Relaxed structures from a DFT study of La on Hf's site next to interstitial F in HfO2 (P21/c)

They can include metastable forms and reference structures, such as a clean host or a free molecule. Learned potentials proposed many of the starting structures, and made any amorphous part.

A periodic cell (FHf47LaO96, charge -2), relaxed in HSE06:
145
Lattice="-4.2463 10.3485 -5.2284 4.2463 10.3485 5.2284 11.134 -5.1742 -5.2284" pbc="T T T"
Hf 7.785 7.557 -8.942
O 6.37 6.315 -8.017
O 6.76 9.146 -7.816
O 6.688 3.856 -7.68
O 3.54 6.23 -7.587
O 8.535 1.703 -7.047
O 8.546 6.891 -7.031
Hf 5.118 2.792 -6.725
La 4.966 7.861 -6.694
Hf 0.012 7.983 -6.74
Hf 7.348 0.208 -6.323
Hf 2.256 5.408 -6.298
Hf 7.386 5.355 -6.306
Hf 7.308 10.543 -6.317
Hf 2.198 10.588 -6.287
O 9.07 -0.872 -6.075
O 9.088 4.278 -6.025
O -1.233 9.46 -6.02
O 9.047 9.475 -6.026
O 3.992 9.8 -6.022
O 3.922 4.218 -5.933
F 2.661 7.56 -5.83
O 10.9 -3.832 -5.379
O 10.916 6.505 -5.355
O 5.759 1.295 -5.339
O 10.9 1.321 -5.348
O 0.556 6.47 -5.325
O 0.619 11.715 -5.319
O 5.791 11.733 -5.319
O 10.891 11.692 -5.341
O 5.868 6.337 -5.182
O 6.276 3.781 -5.095
O 1.032 9.091 -5.09
O 6.317 9.08 -4.994
O 8.094 0.895 -4.444
O 8.18 6.091 -4.438
O -2.169 11.24 -4.444
O 8.114 11.27 -4.446
O 2.889 5.831 -4.257
O 2.899 11.228 -4.339
Hf 9.824 4.949 -4.151
Hf 9.799 -0.246 -4.15
Hf 4.686 4.902 -4.079
Hf -0.478 10.142 -4.128
Hf 9.794 10.141 -4.149
Hf 4.673 10.187 -4.124
Hf 9.755 15.332 -4.146
Hf 1.822 7.537 -3.782
Hf 12.014 2.346 -3.708
Hf 6.911 2.356 -3.691
Hf 6.914 7.532 -3.677
Hf 12.042 7.547 -3.739
Hf 1.753 12.744 -3.678
Hf 6.912 12.741 -3.699
Hf 12.01 12.729 -3.686
O 8.509 -1.669 -3.548
O 3.545 8.603 -3.465
O 3.527 3.354 -3.398
O 8.612 3.482 -3.406
O -1.656 8.646 -3.4
O 8.624 8.655 -3.394
O -1.605 13.8 -3.427
O 3.486 13.82 -3.408
O 8.608 13.84 -3.389
O 5.327 1.25 -2.719
O 10.414 1.268 -2.724
O 0.208 6.433 -2.734
O 5.325 6.431 -2.674
O 10.468 6.429 -2.746
O 0.196 11.607 -2.716
O 5.332 11.634 -2.72
O 10.456 11.583 -2.723
O 5.275 16.825 -2.734
O 5.819 -1.246 -2.506
O 0.688 3.914 -2.519
O 5.801 3.923 -2.474
O 10.934 3.896 -2.526
O 0.688 9.084 -2.514
O 5.802 9.094 -2.454
O 10.952 9.081 -2.515
O 0.679 14.283 -2.49
O 5.791 14.287 -2.486
O 12.813 6.851 -1.932
O 2.497 1.708 -1.799
O 12.766 1.674 -1.844
O 7.59 1.805 -1.773
O 2.502 6.927 -1.818
O 7.661 6.872 -1.812
O 7.653 12.035 -1.828
O 2.499 12.094 -1.785
O 2.507 17.252 -1.8
Hf -0.888 2.798 -1.559
Hf 4.222 2.786 -1.513
Hf 9.352 2.813 -1.521
Hf -0.863 7.955 -1.547
Hf 4.236 7.969 -1.525
Hf 9.369 7.988 -1.539
Hf -0.897 13.156 -1.524
Hf 4.236 13.161 -1.515
Hf 11.601 5.394 -1.161
Hf 1.319 0.211 -1.08
Hf 1.342 5.396 -1.115
Hf 6.455 5.394 -1.065
Hf 1.34 10.557 -1.109
Hf 6.462 10.557 -1.08
Hf 1.338 15.752 -1.077
O 13.274 4.247 -0.818
O 3.064 4.317 -0.821
O 8.182 4.319 -0.782
O 8.159 9.445 -0.785
O 3.071 9.493 -0.833
O 3.042 14.66 -0.809
O 4.884 6.515 -0.094
O 10.017 6.483 -0.137
O 4.888 11.663 -0.122
O 0.245 3.839 0.07
O 5.368 3.865 0.128
O 10.504 3.878 0.12
O 0.262 9.003 0.097
O 5.358 9.012 0.138
O 10.47 9.004 0.07
O 0.228 14.204 0.103
O 5.347 14.155 0.106
O 0.2 19.385 0.143
O 12.45 6.19 0.507
O 2.078 6.043 0.779
O 7.201 6.063 0.811
O 2.078 11.203 0.773
O 7.202 11.201 0.804
O 2.055 16.39 0.816
Hf 3.793 4.968 1.088
Hf 8.916 4.963 1.106
Hf 3.787 10.125 1.081
Hf 8.935 10.117 1.094
Hf 3.805 15.32 1.077
Hf 11.144 7.455 1.438
Hf 6.025 12.706 1.52
Hf 6.021 7.556 1.55
O 2.6 8.621 1.797
O 7.726 8.652 1.837
O 2.622 13.801 1.773
O 4.443 6.428 2.504
O 4.454 11.592 2.476
O 4.899 9.083 2.744
Hf 3.333 7.963 3.7

A periodic cell (FHf47LaO96, charge -2), relaxed in DD-r2SCAN (22% exact exchange):
145
Lattice="-4.2408 10.328 -5.2028 4.2408 10.328 5.2028 11.0645 -5.164 -5.2028" pbc="T T T"
Hf 7.719 7.548 -8.896
O 6.314 6.302 -7.972
O 6.711 9.133 -7.778
O 6.636 3.852 -7.643
O 3.504 6.205 -7.554
O 8.459 1.721 -6.993
O 8.469 6.899 -6.975
Hf 5.074 2.786 -6.687
La 4.916 7.844 -6.653
Hf -0.006 7.966 -6.702
Hf 7.292 0.207 -6.29
Hf 7.328 5.343 -6.273
Hf 2.222 5.393 -6.265
Hf 7.252 10.522 -6.283
Hf 2.165 10.564 -6.252
O 9.021 -0.849 -6.062
O 9.04 4.29 -6.011
O -1.23 9.465 -6.008
O 8.998 9.477 -6.01
O 3.962 9.796 -6.002
O 3.891 4.219 -5.904
F 2.622 7.538 -5.807
O 10.824 -3.819 -5.346
O 5.709 1.298 -5.304
O 10.824 1.322 -5.314
O 0.531 6.463 -5.29
O 10.84 6.495 -5.322
O 0.594 11.694 -5.284
O 5.739 11.714 -5.283
O 10.816 11.674 -5.306
O 6.236 3.775 -5.07
O 5.819 6.324 -5.148
O 1.016 9.073 -5.066
O 6.277 9.064 -4.97
O 8.028 0.878 -4.404
O 8.115 6.062 -4.395
O -2.186 11.2 -4.402
O 8.051 11.236 -4.406
O 2.854 11.181 -4.292
O 2.852 5.816 -4.221
Hf 9.741 -0.239 -4.127
Hf 4.649 4.896 -4.053
Hf 9.766 4.942 -4.128
Hf -0.487 10.128 -4.104
Hf 9.735 10.127 -4.126
Hf 4.638 10.17 -4.098
Hf 9.689 15.312 -4.12
Hf 1.797 7.529 -3.76
Hf 11.944 2.346 -3.688
Hf 6.863 2.356 -3.668
Hf 6.867 7.521 -3.655
Hf 11.971 7.537 -3.722
Hf 1.732 12.722 -3.658
Hf 6.863 12.721 -3.677
Hf 11.937 12.71 -3.666
O 8.471 -1.679 -3.546
O 3.533 8.565 -3.465
O 3.511 3.332 -3.391
O 8.571 3.456 -3.403
O -1.645 8.61 -3.399
O 8.584 8.623 -3.39
O -1.593 13.754 -3.425
O 3.474 13.769 -3.409
O 8.562 13.804 -3.38
O 5.285 1.243 -2.695
O 10.348 1.266 -2.703
O 0.193 6.418 -2.713
O 5.285 6.416 -2.652
O 10.401 6.417 -2.727
O 0.18 11.582 -2.695
O 5.29 11.608 -2.697
O 10.389 11.561 -2.701
O 5.239 16.788 -2.71
O 5.795 -1.246 -2.494
O 0.681 3.91 -2.509
O 5.77 3.917 -2.463
O 10.878 3.89 -2.518
O 0.684 9.068 -2.506
O 10.897 9.067 -2.506
O 0.674 14.258 -2.48
O 5.759 14.26 -2.476
O 5.771 9.079 -2.443
O 12.731 6.858 -1.912
O 2.463 1.729 -1.767
O 12.686 1.691 -1.818
O 2.47 6.934 -1.79
O 7.604 6.88 -1.782
O 7.597 12.029 -1.8
O 2.464 12.094 -1.753
O 2.475 17.241 -1.77
O 7.532 1.821 -1.742
Hf -0.889 2.79 -1.549
Hf 4.197 2.779 -1.5
Hf 9.301 2.805 -1.509
Hf -0.863 7.937 -1.536
Hf 4.211 7.95 -1.514
Hf 9.32 7.971 -1.529
Hf -0.896 13.129 -1.513
Hf 4.21 13.133 -1.503
Hf 11.537 5.383 -1.157
Hf 1.306 0.209 -1.071
Hf 1.33 5.383 -1.108
Hf 6.419 5.381 -1.056
Hf 1.328 10.534 -1.102
Hf 6.425 10.535 -1.071
Hf 1.326 15.72 -1.07
O 3.062 4.331 -0.832
O 8.153 4.331 -0.792
O 13.218 4.258 -0.83
O 8.13 9.447 -0.794
O 3.07 9.498 -0.847
O 3.039 14.655 -0.823
O 4.854 6.506 -0.085
O 9.957 6.474 -0.129
O 4.857 11.644 -0.112
O 0.25 3.832 0.068
O 5.347 3.856 0.126
O 10.461 3.872 0.117
O 0.268 8.984 0.093
O 5.338 8.994 0.136
O 10.426 8.986 0.068
O 5.326 14.129 0.104
O 0.232 14.177 0.099
O 0.202 19.349 0.142
O 12.383 6.176 0.503
O 2.056 6.012 0.794
O 7.153 6.031 0.83
O 2.053 11.159 0.788
O 7.156 11.162 0.821
O 2.032 16.339 0.833
Hf 3.779 4.963 1.087
Hf 8.876 4.956 1.104
Hf 3.773 10.11 1.078
Hf 8.896 10.101 1.092
Hf 3.788 15.294 1.076
Hf 11.091 7.444 1.432
Hf 5.994 7.546 1.546
Hf 5.997 12.686 1.516
O 2.63 13.752 1.744
O 2.608 8.585 1.771
O 7.71 8.615 1.813
O 4.423 6.414 2.5
O 4.433 11.568 2.472
O 4.889 9.068 2.729
Hf 3.328 7.947 3.686

A periodic cell (FHf47LaO96, charge -2), relaxed in r2SCAN:
145
Lattice="-4.2421 10.3633 -5.2226 4.2421 10.3633 5.2226 11.0983 -5.1817 -5.2226" pbc="T T T"
Hf 7.75 7.57 -8.933
O 6.339 6.323 -8.006
O 6.745 9.166 -7.808
O 6.667 3.866 -7.671
O 3.524 6.226 -7.58
O 8.491 1.728 -7.017
O 8.5 6.924 -6.999
Hf 5.098 2.8 -6.71
La 4.942 7.874 -6.682
Hf 0.006 7.997 -6.726
Hf 7.316 0.212 -6.316
Hf 2.237 5.416 -6.288
Hf 7.355 5.365 -6.299
Hf 2.178 10.605 -6.278
Hf 7.276 10.562 -6.309
O 9.049 -0.852 -6.087
O 9.069 4.306 -6.036
O -1.225 9.498 -6.033
O 9.027 9.511 -6.036
O 3.977 9.828 -6.025
O 3.907 4.233 -5.928
F 2.642 7.562 -5.823
O 10.855 -3.83 -5.37
O 5.726 1.302 -5.326
O 10.854 1.326 -5.336
O 0.536 6.486 -5.312
O 10.869 6.518 -5.344
O 0.599 11.736 -5.306
O 10.846 11.715 -5.328
O 5.757 11.754 -5.306
O 5.837 6.345 -5.171
O 6.263 3.786 -5.088
O 1.029 9.105 -5.083
O 6.303 9.093 -4.988
O 8.055 0.88 -4.419
O 8.142 6.082 -4.409
O -2.183 11.238 -4.417
O 8.077 11.274 -4.42
O 2.871 11.221 -4.307
O 2.864 5.832 -4.23
Hf 9.772 -0.245 -4.142
Hf 4.667 4.91 -4.067
Hf 9.796 4.954 -4.142
Hf -0.481 10.158 -4.117
Hf 4.656 10.2 -4.112
Hf 9.766 10.157 -4.14
Hf 9.722 15.356 -4.137
Hf 1.807 7.551 -3.773
Hf 11.975 2.349 -3.703
Hf 6.883 2.359 -3.684
Hf 6.888 7.543 -3.671
Hf 12.002 7.558 -3.737
Hf 11.969 12.748 -3.681
Hf 1.739 12.761 -3.673
Hf 6.883 12.76 -3.692
O 8.495 -1.686 -3.563
O 3.543 8.598 -3.476
O 3.523 3.341 -3.407
O 8.595 3.468 -3.418
O -1.645 8.638 -3.415
O 8.608 8.652 -3.406
O -1.592 13.801 -3.44
O 3.484 13.817 -3.424
O 8.585 13.852 -3.395
O 5.299 1.247 -2.708
O 10.372 1.269 -2.715
O 0.194 6.441 -2.725
O 5.297 6.44 -2.665
O 10.425 6.438 -2.739
O 0.18 11.621 -2.707
O 5.303 11.648 -2.71
O 10.414 11.601 -2.714
O 5.251 16.846 -2.722
O 5.817 -1.25 -2.501
O 0.691 3.924 -2.517
O 5.791 3.933 -2.471
O 10.912 3.904 -2.525
O 0.693 9.099 -2.512
O 5.792 9.112 -2.452
O 10.93 9.099 -2.514
O 0.684 14.307 -2.487
O 5.779 14.31 -2.482
O 12.764 6.884 -1.914
O 2.473 1.735 -1.772
O 12.719 1.697 -1.822
O 7.625 6.905 -1.787
O 2.481 6.958 -1.793
O 2.474 12.135 -1.758
O 7.619 12.071 -1.805
O 2.485 17.3 -1.775
O 7.555 1.828 -1.747
Hf -0.886 2.806 -1.554
Hf 4.211 2.794 -1.505
Hf 9.327 2.82 -1.513
Hf -0.86 7.968 -1.54
Hf 4.226 7.983 -1.517
Hf 9.345 8.004 -1.533
Hf -0.895 13.179 -1.517
Hf 4.224 13.182 -1.507
Hf 11.563 5.407 -1.163
Hf 1.31 0.215 -1.078
Hf 1.334 5.406 -1.114
Hf 6.433 5.405 -1.063
Hf 1.331 10.575 -1.107
Hf 6.44 10.576 -1.077
Hf 1.33 15.778 -1.076
O 3.075 9.53 -0.851
O 3.068 4.345 -0.837
O 8.171 4.347 -0.798
O 13.25 4.273 -0.838
O 8.148 9.481 -0.8
O 3.046 14.705 -0.828
O 4.862 6.528 -0.087
O 9.977 6.497 -0.132
O 4.865 11.684 -0.115
O 0.254 3.845 0.069
O 5.363 3.869 0.128
O 10.487 3.885 0.12
O 0.271 9.013 0.095
O 5.353 9.024 0.138
O 10.453 9.017 0.07
O 0.236 14.225 0.101
O 5.342 14.176 0.107
O 0.207 19.414 0.144
O 12.411 6.192 0.51
O 2.061 6.032 0.8
O 7.17 6.052 0.834
O 2.058 11.197 0.794
O 7.172 11.198 0.826
O 2.037 16.394 0.838
Hf 3.788 4.975 1.092
Hf 8.896 4.968 1.11
Hf 3.781 10.139 1.084
Hf 8.917 10.131 1.098
Hf 3.798 15.343 1.081
Hf 11.111 7.463 1.436
Hf 6.004 7.567 1.55
Hf 6.008 12.724 1.52
O 2.631 13.8 1.748
O 2.609 8.613 1.775
O 7.723 8.644 1.818
O 4.426 6.435 2.507
O 4.436 11.607 2.478
O 4.899 9.1 2.741
Hf 3.332 7.978 3.7
